Computed values

Crystal; System; Theory; Remark; Shortest Hf-O bond distance [Å]; Maximum Hf–O bond length [Å]; d(Hf–F) [Å]; Distance from surface Hf to the bonded O atom of the adsorbate [Å]
amorphous HfO2 with 6.7 F atoms/nm²; "surface Hf atom (bonded to 5 O and F, and to O of the adsorbate; 3.3 Å below the adsorbate-free surface's top heavy atom) beside reacted HCOOH (split into CHO2 (on Hf) and H (on O)), adsorption density 0.84 nm⁻²"; r²SCAN+rVV10; "one small patch, and a learned potential made the glass; the surface is metastable, as it has a lower form; other products may be lower"; 2.04; 2.67; 2.12; 2.15